Simulation summary

| crystal | symmetry | case | method | E_vac (most electronegative element) [eV] | vacancy-induced change in total magnetic moment [μB] |
|---|---|---|---|---|---|
| GdY2Zn3 | P4/mmm | neutral Zn vacancy | r²SCAN | 1.29 | -0.02 |